Calculated properties

With DFT-HSE06, we obtain for Pt₂RuSc₃ (P-3m1) a calculated bandgap energy of 0.00 eV. Calculations on the Bi₂RbBr₇ (110) surface (P-1) (12.7 Å film) with HISS yield an ionization potential of 6.51 eV.